First-principles data

Within LDA, a 2D slab of indium suboxide (In$_{2}$O) (two layers, turned 180°, In over In) is found to have an electron work function of 4.31 eV.
A 2D slab of SnAsSe$_{3}$ (two layers, turned 180°, Se over Se) was studied in r²SCAN+D3(BJ), where its electron work function equals 5.15 eV.
A sheet of FeCl2 (two layers, parallel, Cl over Fe) was studied in HSEsol (remark: doubtful: this k-mesh is coarse for a metal), where its electron work function equals 5.54 eV.
Within HSE06+D3(BJ), a sheet of Ni3GaTe2 (two layers, turned 180°, Te over Te) is found to have an electron work function of 4.51 eV.